Computed values

An O atom (bonded to 2 In and 1 Zn; 3.43 Å from the defect) at an O vacancy (charge 0; the missing O was bonded to 1 In, 2 Ga and 1 Zn; nearest metals Zn at 1.5 Å, Ga at 1.7 Å, Ga at 2.3 Å, In at 2.4 Å and Ga at 3.7 Å) in low-density amorphous InGaZnO4 (5.53 g/cm³) was studied in HSE06 on r2SCAN geometries (remark: such values missed their lab check; a learned potential made the glass), where its ¹⁷O C_Q equals 5.33 MHz.